{"compound": "ordered GeSe0.75Te0.25", "space_group": "P2_1/m", "system": "ultrathin sheet, 1-layer", "method": "HSE12s", "ionization potential [eV]": 4.75}
{"compound": "Li2TlCl3 (010)", "space_group": "Immm", "system": "t_film = 5.1 Å", "method": "vdW-DF-C09", "ionization potential [eV]": 6.80}
{"compound": "Rb3AuSn4 (100)", "space_group": "Pmmn", "system": "t_film = 10.6 Å", "method": "HSE", "ionization potential [eV]": 3.15}
{"compound": "TlI-type TlBr", "system": "ultrathin sheet, 2 monolayers", "method": "rev-vdW-DF2", "ionization potential [eV]": 5.41}